formula & system & theory & result \\
\hline
gaseous BiF5⁺ & doublet, cation of: bismuth pentafluoride & ωB97X-D3(BJ) & shortest Bi-F distance (center to ligand) 1.916 Å; longest Bi-F distance (center to ligand) 2.689 Å; smallest F-Bi-F angle 70 degrees; largest F-Bi-F angle 176 degrees \\
gaseous BiF4⁻ & singlet, anion of: bismuth tetrafluoride & ωB97X-D3(BJ) & shortest Bi-F distance (center to ligand) 2.025 Å; longest Bi-F distance (center to ligand) 2.162 Å; smallest F-Bi-F angle 89 degrees; largest F-Bi-F angle 179 degrees \\
gaseous [BiF3]2 & - & PBE0-D3(BJ) & shortest Bi-F distance (centre to ligand) 1.992 Å; longest Bi-F distance (centre to ligand) 2.489 Å; intrinsic atomic orbital charge on the central Bi 1.81 e; Bader charge on the central Bi 2.13 e; distance between the two central atoms 3.606 Å \\